TaVC (P3m1)
functional: DFT (r2SCAN)
magnetic moment: 0.00 μB per atom

Ag₂MgSiTe₄ (I4̄), temperature: 600, bands: hse06, carriers: electrons, doping: 19
functional: phonons at Γ and the response to a field (r²SCAN)
static permittivity, as AMSET was given it: 9.8
polar phonon's effective energy: 23 meV

Nb₃Se₂ (I4/mmm)
functional: phonons alone in r²SCAN, at 300 K
mean free path of electrons at 300 K in r2SCAN: 7.7 nm

UMoC₂ (Pnma)
functional: PBEsol, Reuss's bound at 300 K
Reuss bulk modulus at 300 K by PBEsol: 261.0 GPa

CaCu₄As₂ (R3̄m)
functional: r²SCAN, from the Fermi surface
mean plasma frequency in r2SCAN: 3.18 eV

Rb3BP2 (C2/c), (010) surface
functional: DFT (r2SCAN)
surface energy: 0.23 J/m²

Li₅YS₄ (C2/m)
functional: r²SCAN+rVV10
Debye mean of the sound speeds: 4.15 km/s
highest sound speed in any direction: 6.66 km/s
lowest sound speed in any direction: 3.34 km/s
acoustic impedance of a polycrystal: 15.4 MRayl
least lattice thermal conductivity at 300 K by Cahill's model: 1.00 W/(m K)

SrH₂Cl₄ (Fdd2)
functional: DFT (r2SCAN)
magnetic moment: 0.00 μB per atom

CsCd₄As₃ (P4/mmm)
functional: hybrid DFT (HSE06)
formation energy: -0.32 eV per atom

Hf₃Al₂(211) surface (P4₂/mnm)
functional: DFT (r2SCAN)
work function: 3.96 eV

Nb₅GaSb₂(112) surface (I4/mcm)
functional: DFT (r2SCAN)
work function: 3.81 eV

TiNb₄In (Cmmm)
functional: DFT (r2SCAN)
shear modulus: 52 GPa
Young's modulus: 140 GPa

Pr₂Cu₇Al₃ (P2/m)
functional: DFT (r2SCAN)
formation energy: -0.35 eV per atom

MAX-phase V₂GaN(101̄3) surface
functional: DFT (r2SCAN)
surface energy: 1.98 J/m²

Sc₉Sn₃N₂ (P3̄m1)
functional: DFT (r2SCAN)
volume: 19.2 Å³ per atom

Ag₂FeI₄ (I4̄2m)
functional: hybrid DFT (HSE06)
theoretical band gap: 2.77 eV

rock-salt InAs(210) surface (Fm3̄m)
functional: DFT (r2SCAN)
surface energy: 0.50 J/m²
expt.: InAs (F-43m): surface energy 0.43 J/m² (single crystal, (110) face, indentation)

AlZr₄N₃ (P6₃/mmc)
functional: DFT (r2SCAN)
resistivity at 300 K of a square wire 8 nm wide in r2SCAN, with any correction for spin-orbit coupling: 79.5 μΩ cm
Drude lifetime of the electrons at 300 K in r2SCAN, with any correction for spin-orbit coupling: 11.5 fs
phonon-limited resistivity at 77 K by Ziman's formula in r2SCAN, with any correction for spin-orbit coupling: 5.61 μΩ cm
plasma energy in r2SCAN, with any correction for spin-orbit coupling: 2.58 eV
rise of the phonon-limited resistivity with temperature at 300 K in r2SCAN, with any correction for spin-orbit coupling: 0.438 % per K
ratio of the highest to the lowest resistivity by direction in r2SCAN, with any correction for spin-orbit coupling: 1.15

Sc₄ZrN₄ (Cm), spin-orbit: if heavy
functional: r²SCAN with the coupling to phonons
Sommerfeld coefficient γ in r2SCAN, with any correction for spin-orbit coupling: 9.37 mJ/(mol K²)

Be5Te3Se2 (C2), temperature: 300, mass of: Se, mass: 127.6
functional: Boltzmann equation in r²SCAN+rVV10, with Se's mass set to 127.6
mean lattice thermal conductivity at 300 K by the Boltzmann equation in r2SCAN, with one element's mass changed: 54.14 W/(m K)
lattice thermal conductivity in its best direction at 300 K by the Boltzmann equation in r2SCAN, with one element's mass changed: 54.56 W/(m K)
lattice thermal conductivity in its worst direction at 300 K by the Boltzmann equation in r2SCAN, with one element's mass changed: 53.86 W/(m K)
ratio of the best direction's lattice thermal conductivity to the worst's at 300 K by the Boltzmann equation in r2SCAN, with one element's mass changed: 1.01
mean lattice thermal conductivity with one isotope of each element at 300 K by the Boltzmann equation in r2SCAN, with one element's mass changed: 86.37 W/(m K)
mean width of the phonons, as a share of their frequency, at 300 K by the Boltzmann equation in r2SCAN, with one element's mass changed: 0.31 %

SrTa₂Sb₂O₉ (I4/mmm)
functional: G0W0 with spin-orbit coupling
theoretical band gap: 3.01 eV

DyCu₂Al (P6₃/mmc)
functional: DFT (r2SCAN)
remark: 4f moments left out
magnetic moment: 0.00 μB per atom

PtBiSb(201) surface (P2₁3)
functional: DFT (r2SCAN)
surface energy: 0.82 J/m²

Hf₃O₃N₂ (Cmcm)
functional: DD-RSH-CAM with spin-orbit coupling
theoretical excess of the least direct gap over the band gap by DD-RSH-CAM: 0.17 eV